First-principles data

Formula; Case; Theory; Remark; Quadrupole coupling C_Q of ¹⁷O [MHz]
amorphous InGaZnO4; "O atom (bonded to 2 In and 1 Ga; 3.91 Å from the defect) at interstitial H (charge -1; as H on metal; nearest metals In at 1.8 Å, Zn at 2.0 Å, Ga at 2.9 Å, Ga at 3.0 Å and Ga at 3.2 Å)"; LAK on r2SCAN geometries; "such values missed their lab check; a learned potential made the glass; usually not the lowest form at this charge; includes a lasting rearrangement of the glass"; -4.86